Computed values

galena (lead sulfide) (space group Fm$\bar{3}$m, cubic) / SCAN / calculated band gap 0.7 eV [measured: band gap 0.4 eV (298 K)]
Pt$_{3}$Se$_{4}$Te$_{2}$, isolated sheet / HSE06 (remark: doubtful) / ionization potential 5.3 eV
tetragonal Cu$_{4}$Au$_{4}$Ge(001) surface (space group I4/mmm, tetragonal), 5.7 Å slab / HSE06 (remark: doubtful: it includes the strain energy of another functional's geometry) / surface energy 1.0 J/m²
tetragonal CoRuSc$_{6}$ (space group I4/mmm, tetragonal), neutral Sc vacancy (4-fold site), 32-atom simulation cell / PBEsol / mean outward shift of the defect site's first shell of neighbours 0.121 Å / largest shift of a host atom 0.288 Å
pseudolyonsite (copper(II) orthovanadate), substitutional Li impurity at the Cu site (site 2 of 2), sublattice concentration 1/6 / PBEsol+DMFT (remark: not the ground state) / largest lasting moment of a d shell in the paramagnet 0.934 μB / largest instantaneous moment of a d shell 1.009 μB
B2 PdMn, substitutional Fe impurity at the Mn site, sublattice concentration 1/16 / PET-OMat-S (machine-learned potential) / substitution energy 0.6 eV
Ge3SeTe2 (space group P3m1), (11-20) surface, 10.2 Å film / HSE06 (remark: doubtful: it includes the strain energy of another functional's geometry) / surface energy 0.3 J/m²
monoclinic ZrSc$_{5}$N$_{6}$(010) surface (space group C2/m, monoclinic), 9.5 Å slab / HSE06 / calculated band gap 0.0 eV